| compound | case | theory | remark | result |
|---|---|---|---|---|
| clean (100) surface of copper | reaction HfCl4 → HfCl3* + Cl* at a full inhibitor layer of (dimethylamino)trimethylsilane (bound by SiMe3(NMe2) → SiC5H14N* + ½ H2; 2.0 per nm²), at a gas pressure of 10 Pa, in a 1.01 nm² simulation cell | transition-state theory on r2SCAN+rVV10 | not checked against measurements; from a constrained structure, not a true saddle; the inhibitors move aside, over an unknown barrier; the top may be a constrained point on the way into the layer; with estimated vibrations | log10 of the gross forward rate per site in s⁻¹ at 250 °C, not corrected for the reverse reaction 0.9 |
| amorphous HfO2 with 6.7 OH per nm² | reaction O-[C4H12NSi]* + HfI4 → O-HfI3* + [C4H12NSi]I at a full inhibitor layer of bis(dimethylamino)dimethylsilane (bound by SiMe2(NMe2)2 + H* → SiC4H12N* + C2H7N; 1.7 per nm²), less one molecule per cell,, 1.19 nm² cell, gas at 10 Pa | transition-state theory on optB88-vdW//r2SCAN+rVV10 | not checked against measurements; one patch of a glass that a learned potential made; with estimated vibrations | log10 of the net rate per site in s⁻¹ at 250 °C, ignoring competing reactions -2.6; log10 of the net rate per site in s⁻¹ at 350 °C, ignoring competing reactions -2.5 |
| amorphous MoO3 with 4.1 OH per nm² (a model of molybdenum's native oxide), carrying the product of O-H* + Ru(EtCp)(dmpd) → O-Ru(EtCp)* + Hdmpd | reaction Ru(EtCp)* + H2 → RuH* + EtCpH, 1.46 nm² cell | rev-vdW-DF2//r2SCAN+rVV10 | not checked against measurements; one patch of a glass that a learned potential made; the precursor's own reaction is doubtful | reaction energy from the separated reactants to the separated products 2.24 eV |
| clean (110) surface of tungsten | reaction [C2H3O2]* + WF6 → F* + [C2H3O2]WF5* at a full inhibitor layer of acetic acid (bound by AcOH → C2H3O2* + ½ H2; 7.4 per nm²), 1.48 nm² supercell | optB88-vdW//r2SCAN+rVV10 | not checked against measurements; a higher saddle may lie on the way; its electronic state is in doubt; the adsorbed precursor is ionized, so this holds only at about one per cell | surface reaction barrier starting from the adsorbed state 3.37 eV |
| SiO₂(101) (α-cristobalite, NH₂ coverage 4.9 nm⁻²) | reaction N-H* + MoOCl4 → N-MoOCl3* + HCl, at a gas pressure of 10 Pa, in a 1.63 nm² simulation cell | transition-state theory on HSE06-D3(BJ)//r2SCAN+rVV10 | r2SCAN+rVV10 missed its lab check on sticking probabilities; the adsorbed by-product has given its proton to another atom; the slab has a lower form; the surface is metastable, as it has a lower form | log10 of the net rate per site in s⁻¹ at 150 °C, ignoring competing reactions 3.7; log10 of the net rate per site in s⁻¹ at 250 °C, ignoring competing reactions 3.7; log10 of the net rate per site in s⁻¹ at 350 °C, ignoring competing reactions 3.1; log10 of the net rate per site in s⁻¹ at 450 °C, ignoring competing reactions 2.5 |
| Si(100)(2×1) saturated with one NH₂/H pair per dimer (all NH₂ on one side of the row) | reaction N-H* + HfCl4 → N-HfCl3* + HCl, at a gas pressure of 10 Pa, in a 1.18 nm² simulation cell | transition-state theory on r2SCAN+rVV10 | this method missed its lab check on sticking probabilities; with estimated vibrations | log10 of the prefactor of the reaction from the adsorbed state in s⁻¹ at 250 °C 12.7; log10 of the forward rate constant from the adsorbed state (s⁻¹) at 250 °C 1.9 |
| clean WC(0001) (W-terminated) | reaction MoO2Cl2 → MoO2Cl* + Cl* at a full inhibitor layer of (dimethylamino)trimethylsilane (bound by SiMe3(NMe2) → SiC4H12N* + CH3*; 1.1 per nm²), at a gas pressure of 10 Pa, in a 0.88 nm² simulation cell | transition-state theory on rev-vdW-DF2//r2SCAN+rVV10 | not checked against measurements; an upper limit; with estimated vibrations | log10 of the net rate per site in s⁻¹ at 250 °C, ignoring competing reactions 4.2; log10 of the net rate per site in s⁻¹ at 400 °C, ignoring competing reactions 4.2; log10 of the net rate per site in s⁻¹ at 550 °C, ignoring competing reactions 4.1 |
| hydroxylated hexagonal La2O3(0001), with 10.0 OH per nm² | reaction Ru(tmm)(CO)3 → Ru(tmm)(CO)2* + CO (Ru(tmm)(CO)3 = tricarbonyl(trimethylenemethane)ruthenium) at a full inhibitor layer of butanethiol (bound by BuSH + OH* → C4H9S* + H2O; 5.8 per nm²), 1.20 nm² cell, gas at 10 Pa | transition-state theory on HSE06-D3(BJ)//r2SCAN+rVV10 | not checked against measurements; from a constrained structure, not a true saddle; the final products' energy is unknown; the slab has a lower form; the surface has many forms, and lower ones may exist; with estimated vibrations | log10 of the net rate per site in s⁻¹ at 150 °C, ignoring competing reactions -96.7; log10 of the net rate per site in s⁻¹ at 250 °C, ignoring competing reactions -78.5; log10 of the net rate per site in s⁻¹ at 350 °C, ignoring competing reactions -66.1 |
| clean (0001) surface of ruthenium | reaction C8H17S* → C8H17* + S* at a full inhibitor layer of 1-octanethiol (bound by OctSH → C8H17S* + ½ H2; 5.7 per nm²), 1.57 nm² supercell | rev-vdW-DF2//r2SCAN+rVV10 | r2SCAN+rVV10 missed its lab check on layers' densities and losses | activation barrier 0.69 eV |
| Si0.5Ge0.5(100)-(2×1), with one H on each dimer atom | reaction Ge-H* + MoO2Cl2 → Ge-Cl* + MoHO2Cl, 1.22 nm² cell | HSE06-D3(BJ)//r2SCAN+rVV10 | r2SCAN+rVV10 missed its lab check on barriers; one random arrangement of the alloy | surface reaction barrier starting from the adsorbed state 0.86 eV; saddle-point energy relative to the isolated reactants 0.19 eV |
| amorphous Al2O3 with 7.2 OH per nm², carrying the product of O-H* + MoOF4 → O-MoOF3* + HF | reaction MoOF3* + H2 → MoHOF2* + HF, 1.11 nm² cell, gas at 10 Pa | transition-state theory on optB88-vdW//r2SCAN+rVV10 | not checked against measurements; a lower path may exist; one patch of a glass that a learned potential made; the slab has a lower form | Arrhenius activation energy Ea with the adsorbed state as initial state, T = 250 °C 1.37 eV; log10 of the forward rate constant from the adsorbed state (s⁻¹) at 250 °C -2.5; lg(k_rev/s⁻¹), T = 250 °C 10.9; log10 of the fraction of impinging molecules that react at 250 °C -15.6 |
| clean (0001) surface of cobalt | bis(cyclopentadienyl)cobalt adsorbed on a full inhibitor layer of butanethiol (bound by BuSH → C4H9S* + ½ H2; 6.1 per nm²), less one molecule per cell,, 1.47 nm² supercell | transition-state theory on rev-vdW-DF2//r2SCAN+rVV10 | not checked against measurements; its electronic state is in doubt; with estimated vibrations | log10 of the rate coefficient for molecular desorption in s⁻¹ at 150 °C 12.6 |
| bare Pt(111) | tetrakis(dimethylamido)hafnium adsorbed on a full inhibitor layer of butylphosphonic acid (bound by BuPO3H2 → PC4H10O3* + ½ H2; 4.8 per nm²), 1.67 nm² cell | rev-vdW-DF2//r2SCAN+rVV10 | not checked against measurements | adsorption energy for molecular (undissociated) adsorption, negative if favorable -1.02 eV |
| clean TiN (100) facet | reaction C5H9O2* → C4H9* + CO2 at a full inhibitor layer of pivalic acid (bound by tBuCOOH → C5H9O2* + ½ H2; 3.9 per nm²), 1.78 nm² supercell | optB88-vdW//r2SCAN+rVV10 | r2SCAN+rVV10 missed its lab check on layers' densities and losses | reaction energy to the separated products 2.67 eV |
| OH-terminated disordered RuO₂ layer on Ru(0001) at 3.8 OH/nm², modelling native ruthenium oxide | reaction C2H3O2* + H2O → AcOH + OH* at a full inhibitor layer of acetic acid (bound by AcOH + OH* → C2H3O2* + H2O; 3.8 per nm²), 1.57 nm² supercell | RPBE//r2SCAN+rVV10 | r2SCAN+rVV10 missed its lab check on layers' densities and losses; its electronic state is in doubt; one patch of a glass that a learned potential made | overall reaction energy, separated reactants to separated products (annealed surface) 0.11 eV |
| wurtzite CoO(0001) with 5.7 bridging OH per nm² (a model of cobalt's native oxide) | reaction C4H9S* + H2 → BuSH + H* at a full inhibitor layer of butanethiol (bound by BuSH + OH* → C4H9S* + H2O; 5.7 per nm²), 1.40 nm² cell | r2SCAN+rVV10 | this method missed its lab check on layers' densities and losses; the reference surface relaxed to a lower form; the surface rearranged as it relaxed | reaction energy from the separated reactants to the separated products 1.83 eV |
| a-WO₃ with 4.1 OH/nm² (W native oxide model) | MoO2Cl2 adsorbed on a full inhibitor layer of 3-hexyne (bound by hexyne + H* → C6H11*; 2.7 per nm²), less one molecule per cell,, 1.46 nm² supercell | transition-state theory on r2SCAN+rVV10 | not checked against measurements; one patch of a glass that a learned potential made; with estimated vibrations | Arrhenius parameter Ea of molecular desorption at 400 °C 0.50 eV; log10 of the frequency factor for molecular desorption in s⁻¹ at 400 °C 16.4; log10 of the rate coefficient for molecular desorption in s⁻¹ at 250 °C 11.6; log10 of the rate coefficient for molecular desorption in s⁻¹ at 400 °C 12.7 |
| bare CoSi2(111), ending in a Si-Co-Si trilayer | MoCl5 adsorbed on a full inhibitor layer of (dimethylamino)trimethylsilane (bound by SiMe3(NMe2) → SiC5H14N* + H*; 2.7 per nm²), less one molecule per cell,, 1.10 nm² cell | optB88-vdW//r2SCAN+rVV10 | not checked against measurements; the adsorbed precursor is ionized, so this holds only at about one per cell | adsorption energy for molecular (undissociated) adsorption, negative if favorable -1.56 eV |
| clean C54-TiSi₂(001) surface | reaction Hf(NMe2)4 → Hf(NMe2)3* + NMe2* (Hf(NMe2)4 = tetrakis(dimethylamido)hafnium) at a full inhibitor layer of butylphosphonic acid (bound by BuPO3H2 → PC4H10O3* + H*; 3.8 per nm²), 1.57 nm² supercell | r2SCAN+rVV10 | not checked against measurements; from a constrained structure, not a true saddle; the slab has a lower form; the top may be a constrained point on the way into the layer | saddle-point energy relative to the isolated reactants 1.10 eV; surface reaction barrier starting from the adsorbed state 1.95 eV; change in transition-state energy on inhibition, inhibited minus uninhibited, most favourable site on each surface 3.92 eV |